Computed values

| Formula | Symmetry | System | Theory | Remark | Result |
|---|---|---|---|---|---|
| a regular Si-O bond near the interface of amorphous SiO2 on amorphous InGaZnO4 | - | 0.4 Å into the amorphous InGaZnO4 from interface 1, total charge 0, reaction: Si-O + H2 → Si-H + H-O | RPBE | one path at one site in one model; not checked against measurements | activation energy of the forward reaction 1.58 eV; reverse barrier 1.62 eV; reaction energy -0.04 eV |
| amorphous In-Ga-O with In:Ga = 1:5 | - | O atom (bonded to 3 Ga; 3.16 Å from the defect) at an O vacancy holding one H (charge -1; as H on metal; the missing O was bonded to 3 Ga; nearest metals Ga at 1.6 Å, In at 1.8 Å, Ga at 2.1 Å, Ga at 3.1 Å and Ga at 3.4 Å) | LAK on r2SCAN geometries | such values missed their lab check; a learned potential made the glass; metals trap two of the electrons, and in HSE06 such forms are almost never as stable as charge +1 | oxygen-17 quadrupolar coupling C_Q 4.82 MHz |
| SnF(OH)<sub>2</sub>⁺ + OH + 2e⁻ channel in electron ionization of gas-phase SnF(OH)<sub>3</sub> | - | - | CCSD(T)//ωB97X-D3(BJ) | not checked against measurements | 0 K thermochemical threshold energy 12.49 eV |
| gas-phase reaction MoOF4 + SiH(OSiH3)3 → MoH(O)F3 + SiF(OSiH3)3 | - | second reactant: a molecular model of a hydride; surface modeled: silica | PW6B95-D3(BJ)//ωB97X-D3(BJ) | not checked against measurements | H(products) − H(reactants) at 298 K -43.6 kJ/mol |
| a shorted capacitor of wurtzite Al0.67Sc0.33N (0001) between Ti-ended TiN(111) electrodes | - | 8 cation planes thick, ordered alloy with zigzag chains of the rarer cation, at +1% biaxial strain, rock-salt TiN strained to fit the film, abrupt single-domain model, at the interface that the polarization points away from | r2SCAN+rVV10 | not checked against measurements | interfacial N–Ti contact density (N in the film, Ti in the electrode) 24.8 per nm²; min. contact length (film N to electrode Ti) 2.22 Å; avg. contact length, film N to electrode Ti 2.31 Å; interfacial Al–Ti contact density (Al in the film, Ti in the electrode) 14.2 per nm²; min. contact length (film Al to electrode Ti) 2.62 Å; avg. contact length, film Al to electrode Ti 2.86 Å |
| diffusion of the interstitial H in bulk θ-CuAl2 | - | - | GGA-PBEsol | not checked against measurements | activation energy for migration 0.01 eV |
| alpha-quartz SiO2 | P3221 | Mg on Si's site next to N on O's site, charge +2, spin 1/2, about C1 symmetry, nucleus: Si with 4 O at 1.60 to 1.69 Å, 2.65 Å from the atom with the most spin | r2SCAN on HSE06 geometries | - | net unpaired spin inside the atomic Voronoi polyhedron 0.024 electrons |
| gaseous GaClBr | - | name: bromochlorogallium | CCSD(T)//ωB97X-D3(BJ) | not checked against measurements | vertical ionisation energy (VIE) 9.03 eV; adiabatic ionization energy 7.95 eV; vertical electron affinity (VEA) 2.51 eV; electron affinity E(optimized neutral) − E(optimized anion) 3.13 eV; vertical detachment energy of the anion 3.72 eV |
| Cl adatom on clean Ru(0001) | - | coverage of 0.99 × 10¹⁴ cm⁻² | rev-vdW-DF2 | the same calculation in r2SCAN+rVV10 missed its lab check | adsorbate binding energy E<sub>b</sub> (more negative = stronger binding) -4.03 eV; adsorption energy referenced to half a gas-phase Cl<sub>2</sub> molecule -2.61 eV |
| cubic strontium titanium trioxide | Pm-3m | Ru substitutional on Ti | r2SCAN with HSE06 band edges | a charge may not be stable; such peaks were too low in GaN | luminescence peak if a centre of charge 0 captures a hole radiatively 1.41 eV |
| the aqueous cleavage of the Si-O bond of Si(OH)2-O in the ring Si(OH)2O(SiH2O) (a cluster model of strained SiO2) by acid hydrolysis with H3O⁺ | - | 3 further explicit waters, etchant at 1 mol/L, associative path | r2SCAN-D4/SMD//B3LYP-D4 | this method missed its lab check; probably too high, as the hydronium must stay beside the bond | free energy of the product complex with respect to the isolated reactants at 25 °C -66.4 kJ/mol |
| the aqueous cleavage of the Ga-As bond of Ga(OH)2(H2O)-AsH2 (a cluster model of GaAs) by acid hydrolysis with H3O⁺ | - | 1 further explicit water, etchant at 1 mol/L, hydrolysis | ωB97M-V/SMD//B3LYP-D4 | this method missed its lab check; includes the metal's uptake of water; the metal may hold too few waters; with so few waters the separated reactants lie too high, so the etchant seems too reactive | E<sub>el</sub>(reactant complex) − E<sub>el</sub>(separated reactants) -92.8 kJ/mol; electronic energy of the first transition state relative to the separated reactants (H transfer) -2.1 kJ/mol; electronic energy of the intermediate relative to the separated reactants (with the bond whole and no new group other than water on the metal) -58.4 kJ/mol; ΔE<sub>elec</sub> of the product complex vs. separated reactants -52.0 kJ/mol |
| gas-phase dissociative ionization e⁻ + IrCp(N2) → Ir(N2) + Cp⁺ + 2 e⁻ | - | - | PBE0-D3(BJ)//ωB97X-D3(BJ) | not checked against measurements | 0 K thermochemical threshold energy 11.79 eV |
| hexagonal SiC (4H, P6₃mc) with 1.3×10²¹ Al atoms/cm³ occupying 2.78% of the Si positions | - | r2SCAN cell dimensions of the dopant-free crystal, periodic neutral dopants, h site 4-fold coordinated by C, local point group 3m, spin-orbit effects excluded | TASK on r2SCAN geometries | the same calculation in HSE06 missed its lab check; another form is close in energy, and other methods may prefer it | computed energy gap change of the dopant-free host with an equal number of holes in a homogeneous neutralizing background 0.035 eV; optical effective mass m*<sub>opt</sub> of the dopant-free host with as many holes and a uniform neutralizing background 1.02 m_e; unscreened Drude plasma frequency of the pure host with equivalent jellium-compensated hole doping 1.35 eV |
| pair of neutral K and Rh atoms in vacuum | - | energetically lowest electronic state obtained | scalar-relativistic r2SCAN | - | excitation energy from the lowest to the next electron configuration found at 0.25 Å 0.04 eV; excitation energy from the lowest to the next electron configuration found at 0.3 Å 1 eV; excitation energy from the lowest to the next electron configuration found at 0.35 Å 0.86 eV; excitation energy from the lowest to the next electron configuration found at 0.4 Å 0.23 eV; excitation energy from the lowest to the next electron configuration found at 1.8 Å 1 eV; excitation energy from the lowest to the next electron configuration found at 2 Å 0.21 eV |
| gaseous Zr(OiPr)4⁺ | - | doublet, cation of: tetraisopropoxozirconium | ωB97X-D3(BJ) | - | shortest distance from the central zirconium atom to a ligand oxygen atom 1.885 Å; maximum Zr–O distance (central atom to ligand) 2.219 Å; smallest angle between two Zr–O bonds at the same Zr atom 103 °; largest O–Zr–O bond angle 113 ° |
| a-InGaZnO (In:Ga:Zn = 3:1:2) | - | Zn atom (neighbours O at 1.87, 1.91, 2.07 and 2.23 Å; H at 1.96 Å; nearest metal Zn at 2.88 Å; 1.96 Å from the defect) at an O vacancy holding two H (charge +1; as two H on metals; the missing O was bonded to 2 In, 1 Ga and 1 Zn; nearest metals In at 2.1 Å, In at 2.1 Å, Ga at 2.3 Å, Zn at 2.8 Å and Ga at 3.3 Å) | LAK on r2SCAN geometries | a learned potential made the glass; this form is never the stable one in HSE06 | s-channel spin population in the atom's projector augmented-wave sphere -0.010 electrons; p component of the local spin magnetization in the PAW sphere -0.005 electrons; atomic d spin population ρ<sub>d</sub> within the PAW radius 0.057 electrons |
| an adlayer of atomic O on Si-terminated C54-TiSi2(111) | - | 1.36 nm² cell | RPBE//rev-vdW-DF2 | not checked against measurements; the surface itself rearranges; lies above a mixture of thinner and denser layers in rev-vdW-DF2; may be far too high, as forms that rebuild the surface were set aside | adsorbate formation energy averaged over the layer, 15.4 nm⁻², with the chemical potential set by O<sub>2</sub>(g) -3.34 eV |
| Ge (germanium) | - | substitutional Ag, N↑ − N↓ equivalent to 0 μB at q = +1 and 1 μB at q = 0 | r²SCAN | the spin is unsure; the carrier changes its orbital on the way; depends on the cell's size; from an extrapolated curve; such barriers missed their lab check, and real ones can be far lower | classical electron capture barrier at charge +1 from the configuration coordinate diagram 1.54 eV; ΔE<sub>b</sub> for hole capture, q = 0 (classical, from potential energy curves along the configuration coordinate) 0.00 eV |
| amorphous InGaZnO4 | - | O atom (of a hydroxyl; neighbours Ga at 1.89 Å (which has 5 O), In at 2.08 Å (5 O); H at 1.013 Å; 1.01 Å from the defect) at interstitial H (charge +1; as a hydroxyl; nearest metals Ga at 2.5 Å, In at 2.6 Å, In at 2.7 Å, In at 2.9 Å and Ga at 2.9 Å) | LAK ΔSCF on r2SCAN geometries | a learned potential made the glass; includes a lasting rearrangement of the glass; without the cell's charged background, about 0.2 eV higher per unit of positive charge | ΔE<sub>B</sub>(O 1s) with respect to the pristine-film O average 1.08 eV |
| tetragonal (P42/nmc) ZrO2 with Si on 6.25% of the cation sites and uncompensated vacancies on 1.56% of the O sites | - | stress-free, one quasi-random Zr30Si2O63 cell | LDA | not checked against measurements | shortest pseudocubic lattice parameter 5.012 Å; pseudocubic lattice parameter b<sub>pc</sub>, with a<sub>pc</sub> ≤ b<sub>pc</sub> ≤ c<sub>pc</sub> 5.046 Å; largest pseudocubic lattice parameter 5.058 Å |
| pristine monoclinic ZrO<sub>2</sub>(-111) | - | Hf atom (in Cl2Hf; bonded to 2 Cl, and to 3 O of the surface) of the adsorbed product of the step HfCl3* → HfCl2* + Cl* (earlier: HfCl4 dissociates at its bond to Cl), coverage 0.75 × 10¹⁴ cm⁻² | r2SCAN+rVV10 | the product may have lower forms | shortest Hf–Cl bond length 2.33 Å; largest bonded Hf–Cl distance 2.53 Å; distance from Hf to the nearest surface O atom 1.99 Å; longest adsorbate–surface Hf–O bond 2.07 Å; z coordinate relative to the highest non-hydrogen atom of the slab without adsorbate 1.0 Å |
| pair of neutral Al and Cu atoms in vacuum | - | lowest electronic state found, positive when Cu carries the partial positive charge | scalar-relativistic r2SCAN | - | μ(R = 0.2 Å) -5.86 D; μ(R = 0.25 Å) -4.07 D; μ(R = 0.3 Å) -3.72 D; μ(R = 0.35 Å) -2.53 D; μ(R = 0.4 Å) 0.18 D; μ(R = 0.45 Å) 0.73 D |
| the aqueous reaction NH2OH + Ge(OH)2(SiH3)2 → Ge(OH)2(ONH2)(SiH3) + SiH4 | - | undissociated molecules at 1 mol/L in pure water, no explicit solvent | DLPNO-CCSD(T)/CBS//B3LYP-D4 plus ωB97M-V/SMD solvation | checked against only a few measurements | change in Gibbs energy on reaction at 25 °C -31.6 kJ/mol |
| wz-GaN:Zn,Ti with 4.17% Zn and 4.17% Ti as percentages of all cation sites | - | zero pressure, one Ga<sub>44</sub>Zn<sub>2</sub>Ti<sub>2</sub>N<sub>48</sub> SQS | r2SCAN+rVV10 | - | mean net Bader charge of Ga 1.67 e; mean net Bader charge of Zn 1.12 e; mean net Bader charge of Ti 2.05 e; mean net Bader charge of N -1.66 e |
| dissociation of gaseous Mo(OH)<sub>3</sub> into Mo(OH)<sub>2</sub> and OH | - | - | B2GP-PLYP-D3(BJ)//ωB97X-D3(BJ) | not checked against measurements | dissociation energy at 0 K 4.47 eV |
| a-Si<sub>3</sub>N<sub>4</sub> slab terminated by NH<sub>2</sub> (4.3 nm⁻²) and NH (4.3 nm⁻²) | - | reaction [C2H3O2]* + Mo(CO)6 → [C2H3O2]Mo(CO)5* + CO at a full inhibitor layer of acetic acid (bound by AcOH + NH2* → C2H3O2* + NH3; 4.3 per nm²), less one molecule per cell,, A = 1.16 nm², P = 10 Pa | transition-state theory on r2SCAN+rVV10 | not checked against measurements; its edge-sharing tetrahedra may be unusually reactive; one patch of a glass that a learned potential made; the slab has a lower form; with estimated vibrations | log10 of the site-normalized net reaction rate in s⁻¹ at 150 °C, with competing channels neglected -7.3; log10 of the site-normalized net reaction rate in s⁻¹ at 250 °C, with competing channels neglected -5.8; log10 of the site-normalized net reaction rate in s⁻¹ at 350 °C, with competing channels neglected -4.8 |
| pristine wurtzite ZnO(10-10) | - | etch step CH3F(g) → CH3 (on 1 O) + F (on 2 Zn) (CH3F breaking its C-F bond), computational cell spanning 1.34 nm² in the surface plane | HSE06-D3(BJ)//r2SCAN+rVV10 | not checked against measurements | E<sub>ads</sub> of the reactant (negative if bound) -0.52 eV; energy of the product state with respect to the non-interacting reactants -1.45 eV |
| the first transition state in the aqueous cleavage of the Si-O bond of Si(OH)2F-OSiH3 (a cluster model of SiO2) by acid hydrolysis with H3O⁺ | - | no further explicit waters, etchant at 1 mol/L, associative path; at this point: Si-O forms and H transfer | B3LYP-D4/C-PCM | - | Si–O_LG distance (LG: leaving group) 1.752 Å; modulus of the imaginary frequency ω<sub>i</sub> 148 cm⁻¹; forming Si–O bond distance 2.232 Å; angle between the forming bond and the leaving-group bond 76 ° |
| H on S's site in free-standing monolayer 1T-HfS2 | - | - | rev-vdW-DF2 | a shallow level, mostly set by the cell's size; depends on the cell's size; such values missed their lab check | donor level (1+/0) above E<sub>v</sub> 1.00 eV; donor level (1+/0) below E<sub>c</sub> 0.22 eV; absolute (+1/0) transition level (vacuum level = 0) -5.52 eV |
| Ta(HF)(NH)F4 adsorbed on N-terminated ε-TaN(10-11) | - | - | r2SCAN+rVV10//rev-vdW-DF2 | the same calculation in rev-vdW-DF2 missed its lab check; a bond is so stretched that an adsorbate may be little more than its pieces; some starts fell apart, so it may be short-lived | formation energy referenced to solid Ta and gas-phase HF, NH<sub>3</sub> and H<sub>2</sub> -9.73 eV |
| substitutional W on the Ru site in amorphous Ru<sub>72</sub>B<sub>28</sub> | - | average over sites | r²SCAN | not checked against measurements; a learned potential made the glass | E<sub>sub</sub> with μ_W and μ_Ru set to the bulk elements -0.24 eV |